Calculated properties

magnesium telluride/Cd0.875Hg0.125Te heterostructure, coherently strained to (001)-oriented MgTe; HSE06+SOC; electron barrier from the first layer into the second -1.20 eV; hole barrier from the first layer into the second -0.798 eV; calculated first layer's gap 3.00 eV; calculated second layer's gap 1.00 eV
InP0.5625Sb0.4375/In0.25Al0.75Sb on In0.125Al0.875Sb(001); HSE06+SOC; electron barrier from the first layer into the second 1.05 eV; hole barrier from the first layer into the second -0.0970 eV; calculated first layer's gap 0.455 eV; calculated second layer's gap 1.41 eV